Q: What does ωB97X-D3(BJ) give for gaseous AlMePh⁺ (singlet, cation of: methyl(phenyl)aluminium)?
A: The Hirshfeld atomic charge of Al is 0.91 e, the q_Hirshfeld(CH₃) is 0.01 e and the Hirshfeld charge on the phenyl ligand is 0.09 e.

Q: What does ωB97X-D3(BJ) give for gaseous AlMe(nBu)⁻ (singlet, anion of: butyl(methyl)aluminium)?
A: The Hirshfeld atomic charge of Al is -0.17 e, the q_Hirshfeld(CH₃) is -0.39 e and the Hirshfeld charge on the butyl ligand is -0.44 e.

Q: What does ωB97X-D3(BJ) give for gaseous AlF(OH)⁺ (singlet, cation of: fluoro(hydroxo)aluminium)?
A: The Hirshfeld atomic charge of Al is 1.28 e, the Hirshfeld atomic charge of F is -0.20 e and the Hirshfeld (stockholder) charge of coordinated OH is -0.08 e.

Task: estimate the ωB97X-D3(BJ) result for gaseous AlMe2(StBu) (name: (tert-butanethiolato)dimethylaluminium).
Answer: Hirshfeld atomic charge of Al 0.51 e, Hirshfeld partial charge on each Me ligand -0.18 e and Hirshfeld charge on the tert-butanethiolato ligand -0.15 e

Q: What does ωB97X-D3(BJ) give for gaseous Al(GeH3)Cl2⁺ (doublet, cation of: dichloro(germyl)aluminium)?
A: The Hirshfeld atomic charge of Al is 0.64 e, the Hirshfeld charge on the germyl ligand is 0.46 e, the Hirshfeld charge on each Cl atom is -0.05 e, the spin population (Hirshfeld) of the aluminum atom is 0.27, the Hirshfeld spin population on the germyl ligand is 0.56 and the spin population (Hirshfeld) of each chlorine atom is 0.09.

Task: estimate the ωB97X-D3(BJ) result for gaseous AlMe(SiMe3)⁺ (singlet, cation of: methyl(trimethylsilyl)aluminium).
Answer: Hirshfeld atomic charge of Al 0.75 e, q_Hirshfeld(CH₃) -0.04 e and Hirshfeld charge on the trimethylsilyl ligand 0.30 e

Task: estimate the ωB97X-D3(BJ) result for gaseous AlBr3(OMe2) (name: tribromo(dimethyl ether)aluminium).
Answer: Hirshfeld atomic charge of Al 0.34 e, least positive Hirshfeld partial charge among the bromine atoms -0.23 e, most positive Br net atomic charge by Hirshfeld partitioning -0.21 e and Hirshfeld charge on the dimethyl ether ligand 0.31 e

Task: estimate the ωB97X-D3(BJ) result for gaseous AlCl(NiPr2)⁻ (singlet, anion of: chloro(diisopropylamido)aluminium).
Answer: Hirshfeld atomic charge of Al -0.11 e, Hirshfeld atomic charge of Cl -0.39 e and Hirshfeld charge on the diisopropylamido ligand -0.49 e

Q: What does ωB97X-D3(BJ) give for gaseous Al(nBu)Cl2⁺ (doublet, cation of: butyldichloroaluminium)?
A: The Hirshfeld atomic charge of Al is 0.56 e, the Hirshfeld charge on the butyl ligand is 0.65 e, the Hirshfeld charge on each Cl atom is -0.11 e, the spin population (Hirshfeld) of the aluminum atom is 0.14, the Hirshfeld spin population on the butyl ligand is 0.77 and the spin population (Hirshfeld) of each chlorine atom is 0.05.

Task: estimate the ωB97X-D3(BJ) result for gaseous Al(allyl)Me2⁺ (doublet, cation of: (allyl)dimethylaluminium).
Answer: Hirshfeld atomic charge of Al 0.65 e, q_Hirshfeld(allyl) 0.50 e, Hirshfeld partial charge on each Me ligand -0.08 e, spin population (Hirshfeld) of the aluminum atom 0.10, Hirshfeld spin population on the allyl ligand 0.89 and Hirshfeld spin population on each methyl ligand 0

Q: What does ωB97X-D3(BJ) give for gaseous AlMeCl2⁺ (doublet, cation of: dichloro(methyl)aluminium)?
A: The Hirshfeld atomic charge of Al is 0.73 e, the q_Hirshfeld(CH₃) is 0.34 e, the Hirshfeld charge on each Cl atom is -0.04 e, the spin population (Hirshfeld) of the aluminum atom is 0.15, the sum of Hirshfeld atomic spin populations over the methyl ligand is 0.72 and the spin population (Hirshfeld) of each chlorine atom is 0.06.

Task: estimate the ωB97X-D3(BJ) result for gaseous AlCl2(OiPr)⁺ (doublet, cation of: dichloro(isopropoxo)aluminium).
Answer: Hirshfeld atomic charge of Al 0.67 e, Hirshfeld charge on each Cl atom -0.09 e, Hirshfeld charge on the isopropoxide ligand 0.53 e, spin population (Hirshfeld) of the aluminum atom 0.02, spin population (Hirshfeld) of each chlorine atom 0.01 and Hirshfeld spin population on the isopropoxide ligand 0.96

Task: estimate the ωB97X-D3(BJ) result for gaseous AlMe2(iBu)⁺ (doublet, cation of: isobutyldimethylaluminium).
Answer: Hirshfeld atomic charge of Al 0.64 e, Hirshfeld partial charge on each Me ligand -0.07 e, Hirshfeld charge on the isobutyl ligand 0.50 e, spin population (Hirshfeld) of the aluminum atom 0.13, Hirshfeld spin population on each methyl ligand 0.05 and Hirshfeld spin population on the isobutyl ligand 0.77

Task: estimate the ωB97X-D3(BJ) result for gaseous Al(vinyl)Cl2⁻ (doublet, anion of: dichloro(vinyl)aluminium).
Answer: Hirshfeld atomic charge of Al 0.11 e, q_Hirshfeld(vinyl) -0.38 e, Hirshfeld charge on each Cl atom -0.37 e, spin population (Hirshfeld) of the aluminum atom 0.75, vinyl Hirshfeld spin population 0.12 and spin population (Hirshfeld) of each chlorine atom 0.07

Task: estimate the ωB97X-D3(BJ) result for gaseous AlH2(tBu)⁺ (doublet, cation of: (tert-butyl)dihydridoaluminium).
Answer: Hirshfeld atomic charge of Al 0.65 e, charge from Hirshfeld population analysis on each terminal H bound to the central Al -0.10 e, net charge on the tert-butyl ligand from Hirshfeld population analysis 0.56 e, spin population (Hirshfeld) of the aluminum atom 0.15, spin population (Hirshfeld) of each terminal hydrogen attached to the central aluminum 0.02 and Hirshfeld spin population on the tert-butyl ligand 0.81

Q: What does ωB97X-D3(BJ) give for gaseous AlH3(C2H4)⁺ (doublet, rearranged, cation of: (ethylene)trihydridoaluminium)?
A: The Hirshfeld atomic charge of Al is 0.69 e and the spin population (Hirshfeld) of the aluminum atom is 0.75.

Q: What does ωB97X-D3(BJ) give for gaseous Al(OH)2⁺ (singlet, cation of: dihydroxoaluminium) (remark: a structure keeps a stray imaginary mode)?
A: The Hirshfeld atomic charge of Al is 1.20 e and the charge on each hydroxyl ligand (Hirshfeld) is -0.10 e.

Task: estimate the ωB97X-D3(BJ) result for gaseous AlH(NMe2) (name: (dimethylamido)hydridoaluminium).
Answer: Hirshfeld atomic charge of Al 0.34 e, q_Hirshfeld(terminal H on central Al) -0.15 e, NMe₂ fragment Hirshfeld charge -0.19 e, spin population (Hirshfeld) of the aluminum atom 0.81, Hirshfeld ρs of the terminal H at the central Al 0.10 and Hirshfeld spin pop. on NMe2 0.08

Q: What does ωB97X-D3(BJ) give for gaseous AlH(iBu) (name: hydrido(isobutyl)aluminium)?
A: The Hirshfeld atomic charge of Al is 0.33 e, the q_Hirshfeld(terminal H on central Al) is -0.17 e, the Hirshfeld charge on the isobutyl ligand is -0.15 e, the spin population (Hirshfeld) of the aluminum atom is 0.77, the Hirshfeld ρs of the terminal H at the central Al is 0.08 and the Hirshfeld spin population on the isobutyl ligand is 0.15.

Q: What does ωB97X-D3(BJ) give for gaseous AlF⁺ (doublet, cation of: aluminium monofluoride)?
A: The Hirshfeld atomic charge of Al is 1.21 e, the Hirshfeld atomic charge of F is -0.21 e, the spin population (Hirshfeld) of the aluminum atom is 0.93 and the spin population (Hirshfeld) of the fluorine atom is 0.07.

Q: What does ωB97X-D3(BJ) give for gaseous Al(CF3)⁺ (doublet, cation of: (trifluoromethyl)aluminium)?
A: The Hirshfeld atomic charge of Al is 0.83 e, the net Hirshfeld charge on the CF3 ligand is 0.17 e, the spin population (Hirshfeld) of the aluminum atom is 0.41 and the trifluoromethyl ligand spin population (Hirshfeld analysis) is 0.59.

Q: What does ωB97X-D3(BJ) give for gaseous AlCl(NH2)2 (name: diamidochloroaluminium)?
A: The Hirshfeld atomic charge of Al is 0.58 e, the Hirshfeld atomic charge of Cl is -0.23 e and the Hirshfeld charge per amido ligand is -0.18 e.

Task: estimate the ωB97X-D3(BJ) result for gaseous AlH(vinyl) (name: hydrido(vinyl)aluminium).
Answer: Hirshfeld atomic charge of Al 0.35 e, q_Hirshfeld(terminal H on central Al) -0.16 e, q_Hirshfeld(vinyl) -0.19 e, spin population (Hirshfeld) of the aluminum atom 0.81, Hirshfeld ρs of the terminal H at the central Al 0.09 and vinyl Hirshfeld spin population 0.10

Task: estimate the ωB97X-D3(BJ) result for gaseous Al(iPr)2⁺ (singlet, cation of: diisopropylaluminium).
Answer: Hirshfeld atomic charge of Al 0.87 e and Hirshfeld charge on each isopropyl ligand 0.07 e